First-principles data

DSH predicts that Cr(Ge) in germanium disulfide (GeS2) (P42/nmc, #137) (1-in-8 replacement) has a calculated max. energy gap near EF of 1.378 eV, a calculated energy gap between occupied and unoccupied states of 1.378 eV, a net magnetic moment of the simulation cell (spin only) of 2 μB and a largest on-site spin moment of 2.470 μB. Measurements on undoped GeS2 (amorphous) find an optical gap of 3.07 eV.